Computed values

WMo2 in Fmmm, (001) slab, 13.3-Å-thick slab | DFT (PBEsol) | work function φ: 4.66 eV
Ge2PbC3 in P3m1, Cu(i)^0 center, 24-atom cell, chemical potentials of the pure elements | DFT-LDA (remark: doubtful: it includes the strain energy of another functional's geometry) | E_f: 3.11 eV